Calculations on the reaction MoO2(acac)2* → MoO2(CH3C(O)CC(CH3)O)(acac)* + H* on Mo(110) precovered with 14.3 Al per nm² (1.75 nm² cell, acac: acetylacetonate) with r2SCAN+rVV10//rev-vdW-DF2 (remark: the same calculation in rev-vdW-DF2 missed its lab check on clean surfaces' barriers; the barrier may be too high, as the path starts above the reactants' lowest state) yield an activation energy from the adsorbed reactant of 1.22 eV, an Ea,app (from the gas-phase reactant) of -4.78 eV and a coverage-induced shift of the transition-state energy from its clean-surface value, both relative to the gas phase of 1.20 eV. With rev-vdW-DF2, we obtain for COOH adsorbed on Ru(0001) precovered with 2.9 PF3 per nm² (1.02 nm² cell) a q_Bader(ads) of -0.36 e, a Δφ on adsorption of 0.01 eV and a highest-frequency harmonic mode of the adsorbate of 3569 1/cm. With r2SCAN, we obtain for an O atom (bonded to 3 Ga; 3.67 Å from the defect) at interstitial H (charge +1; as a hydroxyl; nearest metals Ga at 2.5 Å, Ga at 2.5 Å, Ga at 2.7 Å, Ga at 2.9 Å and Ga at 3.1 Å) in amorphous Ga2O3 (remark: not checked against measurements; a learned potential made the glass; without the cell's charged background, about 0.2 eV higher per unit of positive charge; with the core hole its sign may differ) an O 1s binding energy shift without final-state effects, relative to the O average in the defect-free film of 0.56 eV and a defect-induced initial-state shift in the O 1s binding energy of the same atom of 0.26 eV. Calculations on N on O's site (in the electrode's outer plane that the polarization points towards; nearest its centre are N at 0.0 Å, W at 1.9 Å and W at 1.9 Å) in a stack of orthorhombic Hf0.5Zr0.5O2 capacitor with W(001) electrodes and 6.0 excess oxygen atoms per nm² with PBEsol on r2SCAN geometries (remark: atoms' shifts narrowly missed their lab check; one small model of the interface; the stack has a lower, rebuilt form; includes a wider rearrangement of the stack; atoms move off their sites) yield an initial-state shift in the 4f binding energy of one tungsten atom caused by the defect centered 3.5 Å away of 0.07 eV, an initial-state shift in the 3d binding energy of one zirconium atom caused by the defect centered 3.5 Å away of 0.26 eV, an initial-state W 4f core-level shift (CLS) in binding energy due to the defect for a single atom at 3.6 Å from its centre (3rd highest in value of 3 inequivalent sites there) of -0.02 eV, an initial-state W 4f binding-energy shift caused by the defect, mean over 2 atoms 3.6 Å from the defect's centre, the 2nd highest in value of 3 sorts there of 0.07 eV, a defect-induced ΔEB(W 4f) (initial state, one atom 3.6 Å from the defect center, highest of 3 distinct values there) of 0.13 eV and an initial-state shift in the 1s binding energy of one oxygen atom caused by the defect centered 3.6 Å away of 0.34 eV. Calculations on SiCl3CH3* dissociating to CH3* + SiCl3* on Si/Ti-terminated C54 TiSi2(131) in the a < b < c axis convention with optB88-vdW//rev-vdW-DF2 (remark: not checked against measurements) yield a ΔrE for separately adsorbed species of -0.93 eV. With LAK with a full core hole on r2SCAN geometries, we obtain for an O atom (neighbours Ga at 1.83 Å (which has 4 O), Ga at 1.87 Å (4 O), In at 2.36 Å (6 O)) in reduced-density amorphous InGaZnO4 (ρ = 4.75 g cm⁻³) (defect-free melt-quenched model 8, after rearrangement to a lower-energy configuration, 1 eV broadening, energies calibrated against the measured peak of ZnO) (remark: not checked against measurements; a learned potential made the glass) an O K-edge σ_abs at peak 1 of 2 of 1.02 Mb and an O K-edge XANES peak height (absolute cross section, 2nd of 2 peaks) of 0.61 Mb. Calculations on an O atom (bonded to 3 Ga at 1.88 to 1.97 Å; 4.8 Å from the defect's centre; 1.4 Å into the β-Ga2O3 from the interface) at an O vacancy (charge 0; 6.0 Å into the β-Ga2O3 from the interface) in a stack of a-Al2O3/β-Ga2O3(-201) with r2SCAN ΔSCF on HSE06 geometries (remark: atoms' shifts narrowly missed their lab check; one small model of the interface; the glass has partly ordered) yield an O 1s binding-energy shift (ΔEB) with respect to the average line in the β-Ga2O3 without the defect of -0.50 eV. With rev-vdW-DF2, we obtain for the band of the torsion of CH3 bonded to Si (one mode per cell) at the reacting site after the step SiMe3(NMe2) → SiMe3* + NMe2* on bare GaN(10-10) (1.0 nm² cell) (remark: not checked against measurements; the product may have lower forms) a surface-normal component of the infrared intensity per cell of 0.0 km/mol. Calculations on an N atom (in C9H17N2Zr; bonded to 2 C and Zr; one of 2 alike) of reacted ZrCp(NMe2)3 (split into C9H17FN2Zr (with F from the slab, on F) and C2H6N (on Si)) on Si(100)-(2×1) with two F atoms per dimer, one at each end (adsorbate coverage of 0.85 per nm²) with PBEsol ΔSCF on r2SCAN+rVV10 geometries (remark: its lab check passed, but had no case like this; other products may be lower) yield a BE(N 1s) relative to E_vac of the surface prior to adsorption (single-line experimental calibration) of 403.36 eV. Calculations on the point defect Ag_{i} in zinc-blende ZnS [F-43m, No. 216] (lowest-energy structure on the migration pathway) with PBEsol (remark: a rival form or path lies close; not checked against measurements) yield an Ω_rel for q = +1 with EF at the valence-band maximum of 19.3 Å3 and a relaxation volume of the defect with charge +1, electron chemical potential at the CBM of 28.0 Å3. Calculations on an intermediate of the gas-phase silylation Cu(dmap)2 + SiHCl3 → Cu(SiCl3)(dmap) + Hdmap (doublet, whose only reacting bonds are the old Cu-O and the new H-O; Hdmap: 1-dimethylamino-2-propanol, dmap: 1-dimethylamino-2-propoxide) with ωB97M-V//ωB97X-D3(BJ) (remark: not checked against measurements) yield an enthalpy relative to the separated reactants at 298 K of 12.7 kJ/mol. Calculations on IrCl(CO)3* + H* → Ir(CO)3* + HCl* on Al/Ir-terminated IrAl(110) with 7.8 H·nm⁻² preadsorbed (1.02 nm² surface supercell) with harmonic transition-state theory on rev-vdW-DF2 (remark: this method missed its lab check on clean surfaces' barriers; a bond is so stretched that an adsorbate may be little more than its pieces; an adsorbed state may be short-lived; the layer rearranges into a higher form than its reference, and a lower one may exist; may be too fast, as any rise to the separated fragments isn't counted) yield a log10 of the forward rate constant in site⁻¹ s⁻¹ at 200 °C and unit coverages of -0.7, a log10 of the forward rate constant in site⁻¹ s⁻¹ at 300 °C and unit coverages of 1.6 and a log10 of the forward rate constant in site⁻¹ s⁻¹ at 400 °C and unit coverages of 3.3. Calculations on a C atom (bonded to 3 H and N; one of 4 alike) of intact adsorbed Zr(NEtMe)4 on bare cubic TaN(100), distorted (coverage 0.65 per nm²) with RPBE ΔSCF on r2SCAN+rVV10 geometries (remark: its lab check passed, but had no case like this; the thin slab distorts; the surface is metastable, as it has a lower form; the slab is probably too thin, so it may be 0.4 eV off; the hole is probably overscreened in this small cell) yield a C 1s core-level binding energy relative to EF (calibrated against one experimental peak) of 286.30 eV. With r2SCAN, we obtain for Cu-site Hf in amorphous Cu50Ta50 (site-averaged) (remark: this method missed its lab check; a learned potential made the glass; only 1 site gave a value; sites were chosen for an easy hop of the host's atom) a relative activation energy for vacancy hopping vs Cu (barrier difference less binding) of -0.49 eV. Calculations on cleavage on the (11-20) plane of Zr [P63/mmc] (cut between atomic planes 1.62 Å apart) with r2SCAN (remark: r2SCAN probably overstates the clean faces' magnetism) yield a largest magnetic moment on any atom after rigid separation by 1.05 Å of 0.14 μB, a largest magnetic moment on any atom after rigid separation by 1.4 Å of 0.23 μB, a largest magnetic moment on any atom after rigid separation by 1.9 Å of 0.32 μB, a largest magnetic moment on any atom after rigid separation by 2.6 Å of 0.34 μB, a largest magnetic moment on any atom after rigid separation by 3.6 Å of 0.33 μB and a largest local moment μ_max in the unrelaxed, widely separated halves of 0.31 μB. Calculations on an antiparallel bilayer of Sb2Te3 sliding from AbCaB CbAcB to AbCaB AcBaC stacking (anion positions in capital letters, lowest atomic plane first) with LDA (remark: not checked against measurements; the LDA lacks long-range dispersion) yield a binding energy between the layers of 18.76 meV/Å^2. Calculations on the point defect Zr_{Sb} in orthorhombic antimony(III) selenide (at the 4c position, 5 × Se at ⟨d⟩ = 2.84 Å) with DD-RSH-CAM yield a shortest Zr–Se separation, defect charge +1 of 2.72 Å, an off-centre displacement of the Zr atom at charge +1 of 0.46 Å, a shortest Zr–Se separation, defect charge -1 of 2.73 Å and an off-centre displacement of the Zr atom at charge -1 of 0.45 Å. Calculations on the band of the rock of NH2 bonded to Al (the lower in wavenumber of 2 such; 2 modes per cell) at the reacting site after the step N-H* + HfCl4 → N-HfCl3* + HCl on AlN(10-10), with one NH2 on each top Al and one H on each top N (0.9 nm² cell) with r2SCAN+rVV10 (remark: not checked against measurements; noisy force constants; the product may have lower forms; less sure, as it couples to atoms that were held) yield a surface-normal component of the infrared intensity per cell of 1.3 km/mol. With ωB97X-D3(BJ), we obtain for the bimolecular gas-phase exchange TaH2F3 + AlH3 → TaH3F2 + AlH2F an entropy change of the reaction at 298 K and 1 bar of 14.7 J/(mol K) and a reaction zero-point energy change ΔE_ZPE of 2.9 kJ/mol. Calculations on gaseous Sr(C5Me5) (name: (pentamethylcyclopentadienyl)strontium) with G0W0@ωB97X-D3(BJ)//ωB97X-D3(BJ) (remark: not checked against measurements) yield an ionisation energy of occupied level 13, counted from the highest, degenerate levels grouped of 19.6 eV, an ionisation energy of occupied level 14, counted from the highest, degenerate levels grouped of 22.6 eV, an ionisation energy of occupied level 15, counted from the highest, degenerate levels grouped of 23.9 eV and an ionisation energy of occupied level 16, counted from the highest, degenerate levels grouped of 26.2 eV. Calculations on the etch step (*N)Si(OH)3 + H2O(g) → *NH + Si(OH)4(g) (H2O breaking the last Si-N back bond; once the site has reacted with 2 H2O) on Si3N4 (amorphous, surface NH2: 4.3 nm⁻², surface NH: 4.3 nm⁻²) (initial coordination shell of the reacting Si: 3 O at 1.63, 1.64 and 1.64 Å plus 1 N at 1.71 Å, scissile bond 1.71 Å, supercell area 1.16 nm²) with r2SCAN+rVV10 (remark: one patch of a glass that a learned potential made; one site of one small amorphous model; the surface is metastable, as it has a lower form) yield a change in zero-point energy from the adsorbed reactant to the transition state of -0.09 eV, a zero-point energy correction to the TS energy with respect to the isolated reactants of 0.02 eV and a ΔZPE for reactant adsorption of 0.11 eV. With r2SCAN, we obtain for Re-doped InGaZnO4 (R3m, 11.1% of In sites substituted, 1.4×10²¹ cm⁻³) (non-SOC calculation, crystal with distinct Ga and Zn layers, ordered array of charge-neutral dopants, undoped lattice constants from r2SCAN) (remark: not checked against measurements) a v_doped/v_undoped (band velocity at the Fermi surface, supercell folding corrected) of 0.89, a spectral weight retained by the unfolded band at EF of 88 %, a relative Re weight in the band's Fermi-surface states of 7.6 % and a site-projected band weight at the Fermi surface (replaced atom, before doping) of 3.0 %. Calculations on an In atom (bonded to 6 O at 2.12 to 2.52 Å) in amorphous In-Ga oxide (In:Ga = 3:1) (defect-free, quenched sample 8) with LAK on r2SCAN geometries (remark: such values missed their lab check, which had only other elements; a learned potential made the glass) yield a ¹¹⁵In NQCC (C_Q) of 254 MHz. With RPBE on rescaled r2SCAN geometries, we obtain for a self-supporting film (orientation (100), thickness 0.69 nm) of niobium arsenide [I41md, No. 109] (4 layers of atoms, upper face decorated with ordered oxygen adatoms (2.4 nm⁻²), J ∥ [010], T = 300 K) (remark: not checked against measurements; a slightly lower magnetic state may exist) a ballistic conductance per unit width for a Fermi level shift of -0.2 eV of 3.60 G₀/nm, a ballistic conductance per unit width for a Fermi level shift of -0.1 eV of 3.16 G₀/nm, a ballistic conductance per unit width for a Fermi level shift of +0.1 eV of 1.78 G₀/nm and a ballistic conductance per unit width for a Fermi level shift of +0.2 eV of 2.62 G₀/nm. Calculations on Ir_i in a-SiOCN:H (11% H) (in charge state 0, mean value across supercells) with r2SCAN (remark: not checked against measurements; the glass is a bond-switching model; a lower path may be missing) yield an activation barrier for moving 10 Å from the ground-state site of 3.42 eV. With HSE06, we obtain for Cu on Y's site in YAG (Y3Al5O12) [Ia-3d] (remark: this method missed its lab check on levels) a 0–0 transition energy for hole capture starting from charge state -2 of 4.01 eV, a relaxation energy E_rel (hole capture, initial charge -2) of 1.30 eV, an average phonon energy for hole capture in charge state -2 of 56 meV, a HR factor S, lower limit (h⁺ capture, charge state -2) of 23.2, a classical activation energy for non-radiative capture of a hole by the defect with charge -2 of 1.41 eV and a vertical emission energy for radiative hole capture by the -2 state of 2.71 eV. Calculations on the aqueous cleavage of the Ta-O bond of TaO(OH)2-OTaO(OH)2 (a cluster model of Ta2O5) by OH⁻ (3 further explicit waters, etchant at 1 mol/L, hydrolysis) with ωB97M-V/C-PCM//B3LYP-D4 (remark: this method missed its lab check; includes the metal's uptake of water; the metal may hold too few waters; forms with a further bridge, which can be much lower, were left out) yield a free energy of the pre-reaction complex with respect to the isolated reactants at 25 °C of -197.3 kJ/mol, a Gibbs free energy of activation for Ta–O bond cleavage at 25 °C relative to the separated reactants of -141.2 kJ/mol and a Gibbs free energy of the product complex relative to the separated reactants at 25 °C of -143.7 kJ/mol. With optB88-vdW//rev-vdW-DF2, we obtain for CH3 adsorbed on Al-terminated NiAl(100) (remark: the same calculation in rev-vdW-DF2 missed its lab check) an energy of adsorption (negative = exothermic) of -2.72 eV and an energy of formation from CH4(g) and H2(g) of -0.31 eV. With LAK on r2SCAN geometries, we obtain for an In atom (bonded to 5 O at 2.04 to 2.26 Å) in amorphous In-Zn-O with In:Zn = 2:1 (pristine structure from quench run 5) (remark: such values missed their lab check, which had only other elements; a learned potential made the glass) a ¹¹⁵In NQCC (C_Q) of 114 MHz. With RPBE on rescaled r2SCAN geometries, we obtain for decohesion at a (100) layer of interstitial oxygen atoms in titanium mononitride [Fm-3m, No. 225] (1 O per 4 primitive 2D cells (2.79 nm⁻²), neutral cell, cleavage plane between layers 2.12 Å apart, both faces expose Ti and N) (remark: not checked against measurements) a segregation energy per O atom from the bulk to the relaxed fracture surface (negative for an embrittler) of -4.83 eV, a relative change in relaxed work of separation with respect to the pure crystal of -103.7 % and a relaxed work of separation W_sep (both surfaces combined) of -0.075 J/m^2. Calculations on the aqueous cleavage of the Ga-O bond of Ga(OH)F(H2O)-OGa(OH)2(H2O) (a cluster model of Ga2O3) by H2O2 (keeping its O-O bond) (3 further explicit waters, etchant at 1 mol/L, a path on which the metal first binds the new group) with ωB97M-V/C-PCM//B3LYP-D4 (remark: this method missed its lab check; the metal has fewer neighbors than in many solids, so may react far more easily than its film; the metal may hold too few waters; ωB97M-V's barriers on metals are below measured ones; forms with a further bridge, which can be much lower, were left out) yield a log10 k (Eyring, per bond, k in s⁻¹, 25 °C, 1 M etchant) of 5.2. With ωB97M-V//ωB97X-D3(BJ), we obtain for gaseous Ni(OH)(dmamp) (name: (1-dimethylamino-2-methyl-2-propoxo)(hydroxo)nickel) a Ni-centred 3d character of the orbital holding the additional electron in the structurally relaxed anion of 90 %, an O-centred 2p character of the orbital holding the additional electron in the structurally relaxed anion of 7 % and an rms radius of the anion orbital holding the extra electron after geometry relaxation of 1.0 Å.